Relaxed structures from a DFT study of an O vacancy near the interface of SiO2 on the polar faces of 4H-SiC (model 3)

They can include metastable forms and reference structures, such as a clean host or a free molecule. Learned potentials proposed many of the starting structures, and made any amorphous part.

A periodic cell (C91H8O61Si119, charge +2), relaxed in HSE06:
279
Lattice="11.0972 0 0 -0.4268 11.089 0 -0.2774 0.1456 26.3739" pbc="T T T"
C 4.121 4.503 0.624
C 3.27 7.491 0.603
C 8.031 0.792 0.679
C 5.026 1.529 0.707
C 10.127 3.015 0.737
C 7.13 3.767 0.686
C 5.506 9.648 0.689
C 0.035 0.057 0.757
C 1.955 2.185 0.752
C 1.152 5.224 0.754
C 9.292 5.97 0.798
C 6.308 6.712 0.771
C 0.33 8.175 0.8
C 8.509 8.983 0.82
C 2.409 10.415 0.84
Si 3.711 2.754 1.24
Si 9.77 1.267 1.279
Si 6.734 2.029 1.312
Si 0.724 3.499 1.34
Si 8.845 4.245 1.323
Si 5.847 4.984 1.313
Si 2.861 5.745 1.274
Si 5.008 7.944 1.308
Si 4.183 10.887 1.285
Si -0.109 6.458 1.371
Si 8.026 7.207 1.351
Si 2.024 8.663 1.381
Si 10.226 9.448 1.409
Si 7.174 10.185 1.37
Si 1.623 0.548 1.626
C 9.726 1.275 3.205
C 6.724 2.021 3.204
C 3.719 2.76 3.17
C 0.744 3.497 3.235
C 8.851 4.236 3.22
C 5.856 4.979 3.203
C 2.881 5.73 3.186
C 8.013 7.215 3.237
C 5.006 7.941 3.205
C 7.163 10.162 3.244
C 4.165 10.887 3.202
C -0.102 6.458 3.257
C 2.036 8.666 3.268
C 10.173 9.425 3.288
C 1.611 0.543 3.418
Si 6.298 0.297 3.841
Si 8.435 2.508 3.832
Si 5.433 3.253 3.816
Si 2.455 3.999 3.824
Si 7.573 5.473 3.834
Si 4.58 6.214 3.829
Si 6.72 8.432 3.843
Si 3.342 1.047 3.881
Si 0.306 1.792 3.902
Si 10.561 4.734 3.855
Si 1.606 6.942 3.866
Si 9.722 7.695 3.873
Si 3.74 9.169 3.856
Si 0.763 9.885 3.94
Si 8.875 10.652 3.867
C 6.298 0.291 5.74
C 8.432 2.508 5.736
C 5.439 3.25 5.722
C 2.459 3.994 5.733
C 7.575 5.47 5.734
C 4.584 6.212 5.73
C 6.719 8.425 5.742
C 3.326 1.041 5.772
C 0.316 1.784 5.787
C 10.568 4.733 5.754
C 1.608 6.946 5.763
C 9.717 7.69 5.769
C 3.738 9.17 5.755
C 0.757 9.898 5.818
C 8.865 10.645 5.764
Si 6.721 2.017 6.341
Si 8.86 4.237 6.347
Si 5.863 4.978 6.338
Si 1.607 0.55 6.387
Si 9.708 1.281 6.371
Si 3.739 2.769 6.358
Si 0.754 3.509 6.373
Si 2.884 5.715 6.361
Si -0.099 6.458 6.372
Si 8.004 7.194 6.352
Si 5.013 7.932 6.356
Si 2.039 8.665 6.39
Si 10.138 9.411 6.394
Si 7.152 10.147 6.358
Si 4.17 10.89 6.369
C 6.719 2.01 8.236
C 8.868 4.238 8.238
C 5.859 4.976 8.232
C 8.008 7.192 8.242
C 1.601 0.549 8.295
C 9.712 1.275 8.257
C 3.731 2.764 8.251
C 0.757 3.505 8.274
C 2.878 5.714 8.261
C -0.094 6.463 8.271
C 5.01 7.928 8.252
C 2.033 8.668 8.288
C 10.138 9.413 8.296
C 7.151 10.138 8.257
C 4.162 10.887 8.26
Si 7.152 3.745 8.823
Si 6.303 6.702 8.849
Si 10.981 0.055 8.902
Si 8.009 0.777 8.858
Si 5.003 1.53 8.859
Si 2.037 2.279 8.899
Si 10.143 2.995 8.865
Si 4.15 4.48 8.871
Si 1.176 5.228 8.897
Si 9.294 5.97 8.861
Si 3.309 7.428 8.887
Si 0.324 8.183 8.905
Si 8.429 8.905 8.888
Si 5.441 9.651 8.869
Si 2.459 10.397 8.883
C 8.011 0.765 10.749
C 7.154 3.745 10.693
C 6.308 6.704 10.734
C 4.992 1.526 10.756
C 2.04 2.284 10.832
C 10.144 2.982 10.758
C 4.138 4.479 10.773
C 1.169 5.226 10.809
C 9.311 5.973 10.754
C 3.304 7.419 10.803
C 0.329 8.196 10.837
C 8.428 8.889 10.809
C 5.436 9.645 10.766
C 2.455 10.399 10.793
C 10.547 11.147 10.833
Si 6.722 2.016 11.276
Si 8.869 4.237 11.292
Si 5.867 4.976 11.288
Si 1.603 0.554 11.368
Si 9.673 1.296 11.442
Si 3.761 2.772 11.449
Si 0.725 3.504 11.411
Si 2.868 5.697 11.441
Si -0.096 6.462 11.434
Si 8.01 7.141 11.411
Si 5.023 7.911 11.37
Si 2.058 8.673 11.394
Si 10.113 9.415 11.411
Si 7.146 10.135 11.372
Si 4.172 10.886 11.374
C 6.716 1.992 13.092
C 8.895 4.248 13.116
C 5.843 4.982 13.108
C 1.604 0.558 13.324
C 0.702 3.503 13.317
C 8.012 7.096 13.341
C 5.02 7.88 13.251
C 7.135 10.106 13.254
C 4.185 10.881 13.282
C 9.639 1.311 13.429
C 2.863 5.697 13.392
C -0.07 6.48 13.361
C 2.09 8.7 13.38
C 10.103 9.433 13.412
C 3.779 2.777 13.459
Si 0.75 9.906 13.6
Si 6.33 0.332 13.772
Si 4.627 6.138 13.85
Si 6.734 8.344 13.827
Si 3.36 1.014 13.874
Si 0.276 1.785 13.912
Si 8.273 2.664 13.868
Si 5.651 3.303 13.88
Si 10.489 4.761 13.871
Si 7.523 5.259 13.861
Si 2.394 3.969 13.986
Si 1.634 6.982 14.009
Si 9.692 7.65 13.981
Si 3.868 9.158 13.957
Si 8.756 10.665 13.995
C 7.153 3.738 15.097
O 6.445 0.538 15.394
O 6.701 8.232 15.45
O 3.363 0.801 15.549
O 10.145 4.863 15.494
O 4.814 5.92 15.462
H 9.691 7.689 15.462
O 0.476 1.752 15.556
O 2.075 3.861 15.636
O 1.768 7.28 15.632
O 4.22 9.134 15.591
O 8.459 10.643 15.631
H 7.158 3.744 16.182
Si 1.12 2.882 16.52
Si 5.55 8.707 16.479
Si 7.109 11.069 16.459
Si 2.95 0.848 17.033
Si 10.455 4.97 17.077
Si 4.673 6.023 17.062
Si 1.841 6.825 17.193
O 6.282 9.92 17.265
O -0.029 3.506 17.442
O 0.547 5.956 17.419
O 7.908 1.155 17.474
O 3.13 5.92 17.473
O 5.212 7.497 17.487
O 2.119 2.065 17.553
O 5.419 4.801 17.782
O 9.303 5.552 18.038
O 2.845 10.774 17.993
O 1.799 7.945 18.358
O 7.035 3.16 18.949
Si 7.612 1.65 18.968
Si 5.731 4.081 19.199
O 10.531 7.672 19.438
Si 9.632 6.304 19.476
Si 2.6 10.572 19.642
O 6.525 0.693 19.709
O 4.497 3.13 19.667
Si 0.928 8.244 19.717
O 9.012 1.587 19.769
O 1.157 9.87 19.832
O 8.192 6.721 20.038
O 3.834 9.621 20.012
O 3.047 0.972 20.242
O 6.016 5.22 20.293
O 10.434 5.198 20.354
O 5.882 7.862 20.524
Si 6.784 6.549 20.8
Si 3.895 2.219 20.88
O 1.435 7.672 21.143
Si 4.821 8.926 21.111
Si 6.322 0.607 21.333
Si 9.098 1.676 21.381
O 5.078 1.547 21.741
O 2.985 3.107 21.838
O 9.471 3.174 21.782
Si 10.374 4.501 21.817
O 5.635 10.163 21.772
O 10.147 0.634 22.007
O 7.647 1.251 21.977
O 2.792 5.73 22.115
O 3.854 8.136 22.108
Si 2.49 7.304 22.329
O 0.713 4.162 22.437
O 7.095 6.345 22.37
Si 2.3 4.299 22.678
O 9.629 5.544 22.769
O 8.754 9.633 23.276
Si 8.247 5.98 23.437
Si 9.506 11.056 23.462
O 2.018 7.627 23.873
O -0.124 11.037 24.129
O 2.686 4.233 24.255
O 8.656 7.271 24.292
Si 8.062 8.737 24.434
O 9.021 0.834 24.464
O 7.768 4.899 24.503
O 6.456 8.626 24.534
O 5.271 4.147 24.624
O 7.123 2.428 24.675
O 3.963 9.123 24.708
O 5.961 11.104 24.681
O 4.073 6.423 24.778
Si 3.919 4.844 25.139
Si 3.169 7.748 25.073
Si 7.59 0.995 25.2
Si 6.749 3.877 25.207
Si 5.391 9.678 25.21
Si 0.824 0.399 25.578
O 1.368 1.968 25.728
O 8.548 9.412 25.809
O 1.742 10.554 25.808
H 4.755 1.656 25.983
H 9.884 3.183 26.013
H 0.823 5.361 26.03
H 9.046 6.134 26.083
H 6.048 6.858 26.051
H 0.053 8.333 26.077

A periodic cell (C91H8O61Si119, charge +1, net moment 1 μB), relaxed in HSE06:
279
Lattice="11.0972 0 0 -0.4268 11.089 0 -0.2774 0.1456 26.3739" pbc="T T T"
C 4.122 4.507 0.625
C 3.274 7.494 0.596
C 8.034 0.797 0.677
C 5.028 1.533 0.707
C 10.13 3.02 0.735
C 7.131 3.772 0.683
C 5.509 9.654 0.687
C 0.039 0.062 0.756
C 1.958 2.19 0.753
C 1.155 5.228 0.753
C 9.295 5.975 0.795
C 6.312 6.717 0.77
C 0.334 8.179 0.798
C 8.513 8.987 0.818
C 2.412 10.419 0.839
Si 3.714 2.759 1.241
Si 9.773 1.271 1.278
Si 6.737 2.034 1.311
Si 0.727 3.504 1.34
Si 8.846 4.249 1.321
Si 5.848 4.989 1.312
Si 2.864 5.75 1.273
Si 8.029 7.212 1.349
Si 5.011 7.949 1.304
Si 4.187 10.891 1.285
Si -0.106 6.462 1.369
Si 2.029 8.666 1.377
Si 10.229 9.453 1.409
Si 7.177 10.19 1.368
Si 1.626 0.552 1.626
C 9.729 1.28 3.203
C 6.727 2.025 3.202
C 3.722 2.765 3.17
C 0.747 3.502 3.233
C 8.853 4.24 3.217
C 5.859 4.984 3.202
C 2.884 5.735 3.184
C 8.016 7.219 3.235
C 5.009 7.945 3.202
C 7.167 10.166 3.241
C 4.168 10.892 3.201
C -0.099 6.462 3.254
C 2.039 8.67 3.264
C 10.176 9.43 3.287
C 1.614 0.547 3.417
Si 6.301 0.301 3.842
Si 8.438 2.512 3.832
Si 5.436 3.258 3.817
Si 2.458 4.004 3.825
Si 7.576 5.477 3.834
Si 4.583 6.219 3.829
Si 6.723 8.436 3.843
Si 3.345 1.051 3.882
Si 0.31 1.797 3.903
Si 10.564 4.738 3.855
Si 1.609 6.947 3.867
Si 9.725 7.699 3.874
Si 3.743 9.173 3.856
Si 0.767 9.889 3.94
Si 8.879 10.656 3.868
C 6.301 0.295 5.738
C 8.436 2.512 5.734
C 5.442 3.254 5.72
C 2.462 3.999 5.732
C 7.578 5.474 5.732
C 4.587 6.217 5.728
C 6.722 8.429 5.739
C 3.33 1.045 5.771
C 0.319 1.788 5.785
C 10.572 4.738 5.752
C 1.611 6.95 5.761
C 9.72 7.695 5.767
C 3.741 9.174 5.753
C 0.76 9.902 5.816
C 8.868 10.649 5.763
Si 6.724 2.021 6.343
Si 8.863 4.241 6.348
Si 5.866 4.982 6.339
Si 1.61 0.554 6.391
Si 9.711 1.285 6.373
Si 3.742 2.773 6.361
Si 0.757 3.513 6.376
Si 2.887 5.719 6.364
Si -0.096 6.462 6.375
Si 8.007 7.198 6.354
Si 5.016 7.937 6.358
Si 2.042 8.669 6.394
Si 10.142 9.415 6.398
Si 7.155 10.151 6.36
Si 4.173 10.894 6.372
C 6.722 2.013 8.233
C 3.734 2.767 8.248
C 8.872 4.242 8.236
C 5.862 4.98 8.23
C 8.012 7.196 8.241
C 1.604 0.553 8.293
C 9.715 1.279 8.254
C 0.76 3.509 8.271
C 2.882 5.718 8.259
C -0.091 6.468 8.269
C 5.013 7.933 8.251
C 2.036 8.672 8.287
C 10.142 9.417 8.295
C 7.155 10.142 8.255
C 4.165 10.89 8.258
Si 7.155 3.748 8.825
Si 10.985 0.059 8.907
Si 8.013 0.781 8.861
Si 5.005 1.533 8.864
Si 2.041 2.282 8.905
Si 10.146 2.998 8.868
Si 4.153 4.483 8.875
Si 1.179 5.232 8.9
Si 9.298 5.973 8.865
Si 6.306 6.707 8.852
Si 3.312 7.433 8.892
Si 0.328 8.187 8.912
Si 8.434 8.909 8.892
Si 5.444 9.656 8.873
Si 2.461 10.401 8.89
C 8.014 0.768 10.746
C 7.158 3.748 10.691
C 6.312 6.708 10.732
C 10.977 0.062 10.829
C 4.994 1.53 10.754
C 2.043 2.287 10.827
C 10.147 2.985 10.754
C 4.141 4.481 10.77
C 1.173 5.231 10.806
C 9.315 5.976 10.753
C 3.307 7.424 10.802
C 0.332 8.2 10.838
C 8.433 8.892 10.808
C 5.439 9.65 10.765
C 2.457 10.404 10.791
Si 6.723 2.018 11.278
Si 8.873 4.24 11.295
Si 5.869 4.979 11.289
Si 1.605 0.56 11.383
Si 9.677 1.299 11.448
Si 0.729 3.506 11.415
Si 2.872 5.7 11.446
Si -0.091 6.464 11.441
Si 8.014 7.144 11.415
Si 5.026 7.915 11.374
Si 2.061 8.68 11.405
Si 10.119 9.421 11.422
Si 7.149 10.138 11.375
Si 4.172 10.892 11.386
Si 3.764 2.773 11.462
C 6.718 1.993 13.09
C 8.899 4.25 13.116
C 5.848 4.985 13.105
C 5.023 7.883 13.25
C 1.605 0.568 13.315
C 0.706 3.506 13.306
C 8.018 7.098 13.34
C 7.14 10.108 13.252
C 4.185 10.887 13.282
C 9.642 1.314 13.424
C 3.782 2.778 13.448
C 2.868 5.699 13.387
C -0.065 6.48 13.364
C 2.092 8.707 13.379
C 10.111 9.438 13.414
Si 0.76 9.924 13.621
Si 6.328 0.333 13.77
Si 4.631 6.139 13.849
Si 6.738 8.346 13.829
Si 3.358 1.016 13.938
Si 0.282 1.793 13.928
Si 8.276 2.664 13.866
Si 5.646 3.303 13.878
Si 10.498 4.755 13.881
Si 7.527 5.259 13.862
Si 2.397 3.964 13.992
Si 1.643 6.986 14.01
Si 9.699 7.653 13.983
Si 3.871 9.168 13.962
Si 8.761 10.67 13.998
C 7.153 3.738 15.093
O 6.457 0.537 15.387
O 6.71 8.229 15.449
O 3.298 0.804 15.545
O 10.144 4.849 15.496
O 4.829 5.917 15.458
H 9.695 7.691 15.463
O 0.443 1.782 15.553
O 2.076 3.86 15.618
O 1.79 7.283 15.626
O 4.237 9.127 15.585
O 8.462 10.645 15.631
H 7.152 3.739 16.177
Si 5.557 8.706 16.48
Si 7.112 11.072 16.459
Si 1.197 2.819 16.553
Si 3.464 1.119 17.129
Si 10.493 4.932 17.077
Si 4.679 6.017 17.059
Si 1.852 6.823 17.187
O 6.298 9.915 17.265
O 0.031 3.494 17.447
O 0.545 5.974 17.393
O 7.907 1.159 17.474
O 2.217 2.087 17.546
O 3.137 5.91 17.46
O 5.222 7.491 17.483
O 5.429 4.805 17.788
O 2.837 10.828 17.947
O 9.334 5.513 18.044
O 1.827 7.925 18.364
Si 7.599 1.651 18.965
O 7.029 3.161 18.965
Si 5.726 4.086 19.208
O 10.55 7.668 19.424
Si 9.651 6.302 19.461
Si 2.607 10.597 19.536
O 6.525 0.689 19.714
O 4.493 3.168 19.715
Si 0.945 8.261 19.702
O 9.002 1.587 19.767
O 1.171 9.874 19.812
O 8.207 6.733 20.013
O 3.823 9.62 19.983
O 3.066 0.958 20.262
O 6.033 5.237 20.289
O 10.438 5.21 20.374
O 5.893 7.883 20.502
Si 6.797 6.574 20.773
Si 3.889 2.209 20.888
O 1.431 7.674 21.14
Si 4.804 8.938 21.073
Si 6.314 0.606 21.334
Si 9.092 1.675 21.374
O 5.093 1.567 21.755
O 9.46 3.174 21.783
Si 10.369 4.496 21.823
O 5.614 10.164 21.77
O 2.979 3.086 21.869
O 10.155 0.646 22.006
O 7.653 1.228 21.985
O 2.786 5.722 22.114
O 3.866 8.12 22.087
O 7.114 6.383 22.349
Si 2.495 7.303 22.307
O 0.704 4.153 22.451
Si 2.294 4.292 22.678
O 9.627 5.526 22.795
O 8.762 9.64 23.275
Si 8.243 5.995 23.428
Si 9.513 11.064 23.454
O 2.033 7.624 23.863
O -0.118 11.042 24.128
O 2.671 4.247 24.264
O 8.666 7.278 24.291
Si 8.073 8.744 24.431
O 9.032 0.834 24.47
O 7.725 4.935 24.5
O 6.468 8.637 24.54
O 5.253 4.116 24.631
O 7.15 2.442 24.674
O 3.973 9.124 24.704
O 5.965 11.116 24.683
O 4.091 6.421 24.781
Si 3.913 4.843 25.138
Si 3.18 7.746 25.059
Si 7.599 1.004 25.197
Si 6.741 3.883 25.203
Si 5.397 9.686 25.206
Si 0.828 0.404 25.576
O 1.371 1.973 25.729
O 8.56 9.416 25.809
O 1.746 10.56 25.808
H 4.757 1.661 25.983
H 9.887 3.186 26.012
H 0.827 5.365 26.029
H 9.047 6.14 26.08
H 6.053 6.862 26.05
H 0.056 8.337 26.075

A periodic cell (C91H8O61Si119), relaxed in HSE06:
279
Lattice="11.0972 0 0 -0.4268 11.089 0 -0.2774 0.1456 26.3739" pbc="T T T"
C 4.112 4.494 0.606
C 3.272 7.485 0.591
C 8.029 0.792 0.682
C 5.026 1.529 0.712
C 10.127 3.018 0.741
C 7.131 3.769 0.685
C 5.504 9.649 0.687
C 0.036 0.059 0.758
C 1.953 2.186 0.759
C 1.15 5.224 0.755
C 9.293 5.973 0.8
C 6.309 6.714 0.769
C 0.332 8.177 0.802
C 8.511 8.983 0.824
C 2.409 10.416 0.839
Si 3.71 2.754 1.247
Si 9.769 1.269 1.286
Si 6.735 2.032 1.319
Si 0.724 3.501 1.35
Si 8.845 4.248 1.33
Si 5.842 4.985 1.307
Si 2.863 5.742 1.271
Si 5.008 7.944 1.308
Si 4.184 10.888 1.292
Si -0.108 6.461 1.378
Si 8.026 7.209 1.357
Si 2.029 8.662 1.379
Si 10.228 9.451 1.417
Si 7.173 10.186 1.375
Si 1.623 0.547 1.631
C 9.73 1.281 3.208
C 6.728 2.027 3.206
C 3.722 2.766 3.172
C 0.747 3.504 3.239
C 8.854 4.242 3.223
C 5.857 4.985 3.197
C 2.885 5.735 3.182
C 8.016 7.221 3.239
C 5.009 7.946 3.204
C 7.167 10.167 3.246
C 4.169 10.892 3.205
C -0.097 6.465 3.259
C 2.041 8.671 3.266
C 10.178 9.431 3.292
C 1.615 0.548 3.42
Si 8.441 2.515 3.842
Si 5.437 3.261 3.824
Si 2.46 4.007 3.834
Si 7.575 5.48 3.841
Si 4.584 6.221 3.835
Si 6.302 0.303 3.852
Si 3.346 1.053 3.892
Si 0.312 1.798 3.913
Si 10.566 4.742 3.867
Si 1.612 6.949 3.875
Si 9.727 7.702 3.886
Si 6.723 8.437 3.854
Si 3.744 9.174 3.867
Si 8.881 10.657 3.878
Si 0.77 9.89 3.951
C 6.306 0.3 5.744
C 8.442 2.518 5.738
C 5.447 3.263 5.722
C 2.467 4.008 5.736
C 7.581 5.482 5.737
C 4.591 6.223 5.731
C 6.725 8.434 5.746
C 3.334 1.052 5.776
C 0.326 1.795 5.791
C 10.577 4.747 5.759
C 1.616 6.958 5.767
C 9.724 7.702 5.774
C 3.744 9.18 5.761
C 0.766 9.907 5.824
C 8.874 10.653 5.769
Si 1.617 0.56 6.408
Si 9.718 1.291 6.386
Si 6.728 2.029 6.35
Si 3.747 2.782 6.371
Si 0.763 3.522 6.388
Si 8.868 4.251 6.358
Si 5.87 4.991 6.351
Si 2.893 5.729 6.379
Si -0.09 6.473 6.393
Si 8.013 7.207 6.371
Si 5.018 7.942 6.375
Si 2.047 8.676 6.415
Si 10.149 9.421 6.417
Si 7.162 10.154 6.373
Si 4.177 10.9 6.386
C 6.728 2.027 8.231
C 8.88 4.258 8.238
C 5.869 4.994 8.236
C 1.614 0.562 8.301
C 9.725 1.288 8.259
C 3.741 2.782 8.251
C 0.771 3.523 8.276
C 2.891 5.734 8.27
C -0.081 6.486 8.283
C 8.023 7.212 8.253
C 5.016 7.941 8.263
C 2.044 8.683 8.304
C 10.154 9.427 8.306
C 7.166 10.146 8.258
C 4.171 10.899 8.267
Si 7.164 3.762 8.832
Si 10.998 0.066 8.933
Si 8.016 0.79 8.858
Si 5.011 1.546 8.87
Si 2.049 2.292 8.92
Si 10.155 3.012 8.872
Si 4.16 4.498 8.89
Si 1.19 5.25 8.916
Si 9.309 5.989 8.882
Si 6.317 6.721 8.868
Si 3.314 7.447 8.93
Si 8.454 8.924 8.925
Si 5.454 9.665 8.884
Si 2.466 10.41 8.921
Si 0.339 8.206 8.954
C 8.01 0.778 10.726
C 10.158 3.004 10.748
C 7.172 3.766 10.693
C 6.33 6.727 10.743
C -0.105 0.077 10.841
C 5.003 1.546 10.751
C 2.055 2.3 10.826
C 4.153 4.502 10.783
C 1.186 5.256 10.814
C 9.331 5.996 10.764
C 3.306 7.446 10.842
C 8.471 8.917 10.839
C 5.454 9.659 10.766
C 2.465 10.418 10.815
C 0.349 8.225 10.876
Si 6.731 2.033 11.272
Si 8.892 4.259 11.302
Si 5.885 4.997 11.299
Si 1.615 0.57 11.439
Si 9.672 1.304 11.415
Si 0.749 3.53 11.405
Si 8.036 7.17 11.435
Si 5.036 7.929 11.389
Si 7.166 10.149 11.383
Si 4.185 10.902 11.385
Si 3.771 2.79 11.468
Si 2.88 5.715 11.484
Si -0.075 6.493 11.468
Si 2.059 8.715 11.51
Si 10.167 9.455 11.53
C 6.727 2.014 13.079
C 8.922 4.273 13.122
C 5.869 5.004 13.112
C 1.619 0.62 13.318
C 9.613 1.317 13.329
C 0.719 3.539 13.281
C 5.046 7.895 13.259
C 7.154 10.125 13.256
C 4.209 10.899 13.263
C 3.812 2.798 13.449
C -0.048 6.509 13.388
C 8.044 7.122 13.359
C 2.874 5.692 13.452
C 2.105 8.747 13.455
C 10.175 9.487 13.502
Si 6.339 0.351 13.761
Si 0.239 1.818 13.812
Si 8.294 2.672 13.84
Si 6.758 8.367 13.835
Si 3.377 1.039 13.903
Si 5.665 3.318 13.876
Si 10.526 4.778 13.883
Si 7.55 5.28 13.868
Si 4.649 6.154 13.859
Si 2.396 3.917 14.042
Si 9.729 7.705 14.019
Si 3.882 9.178 13.959
Si 8.789 10.683 13.99
Si 1.66 7.019 14.053
Si 0.848 10.045 14.153
C 7.178 3.745 15.087
O 6.462 0.576 15.375
O 0.042 1.878 15.416
O 3.41 0.798 15.518
O 10.231 4.832 15.514
O 4.888 5.955 15.466
H 9.706 7.662 15.502
O 6.734 8.269 15.459
O 4.259 9.153 15.586
O 8.472 10.707 15.624
O 2.046 3.594 15.665
O 1.746 7.228 15.697
H 7.183 3.737 16.172
Si 1.867 11.147 16.449
Si 7.122 11.125 16.439
Si 0.993 2.606 16.492
Si 5.579 8.758 16.48
Si 10.531 4.857 17.1
Si 4.737 6.064 17.059
O 1.632 1.344 17.249
Si 1.867 6.745 17.24
O 6.322 9.967 17.263
O 7.92 1.221 17.45
O 0.003 3.394 17.499
O 0.623 5.82 17.509
O 3.202 5.892 17.465
O 5.241 7.546 17.493
O 2.59 10.429 17.716
O 5.529 4.877 17.79
O 9.34 5.474 18.013
O 1.813 7.811 18.451
Si 7.605 1.671 18.946
O 7.036 3.179 19.005
Si 5.722 4.1 19.191
Si 2.539 10.507 19.338
Si 9.605 6.253 19.436
O 10.488 7.629 19.421
O 4.456 3.171 19.58
O 6.528 0.68 19.651
Si 0.884 8.2 19.732
O 8.99 1.597 19.78
O 3.812 9.616 19.841
O 1.136 9.81 19.828
O 3.053 0.93 19.95
O 8.145 6.67 19.965
O 5.968 5.203 20.343
O 10.376 5.164 20.368
O 5.845 7.853 20.488
Si 3.817 2.165 20.69
Si 6.754 6.549 20.768
Si 4.74 8.934 20.98
O 1.31 7.615 21.191
Si 6.254 0.594 21.255
Si 9.031 1.672 21.387
O 4.986 1.522 21.609
O 2.899 3.043 21.689
O 5.551 10.152 21.693
O 9.408 3.162 21.832
Si 10.34 4.472 21.825
O 10.097 0.639 22.009
O 7.57 1.227 21.957
O 3.77 8.148 21.996
O 2.779 5.699 22.079
O 7.119 6.394 22.341
Si 2.449 7.274 22.291
O 0.69 4.13 22.424
Si 2.294 4.241 22.59
O 9.63 5.523 22.802
O 8.77 9.622 23.282
Si 8.24 5.992 23.423
Si 9.501 11.056 23.458
O 2.029 7.593 23.86
O -0.126 11.057 24.125
O 2.717 4.169 24.17
O 8.66 7.268 24.3
Si 8.072 8.735 24.438
O 9.013 0.813 24.474
O 7.721 4.93 24.493
O 6.467 8.636 24.539
O 5.263 4.097 24.627
O 7.159 2.436 24.677
O 3.975 9.094 24.692
O 5.945 11.113 24.687
O 4.071 6.386 24.763
Si 3.903 4.803 25.103
Si 3.176 7.72 25.053
Si 7.585 0.994 25.204
Si 6.748 3.876 25.206
Si 5.388 9.677 25.207
Si 0.822 0.407 25.579
O 1.363 1.976 25.732
O 8.558 9.408 25.815
O 1.743 10.565 25.806
H 4.756 1.658 25.988
H 9.885 3.186 26.018
H 0.816 5.362 26.031
H 6.051 6.862 26.049
H 9.046 6.138 26.085
H 0.052 8.334 26.079
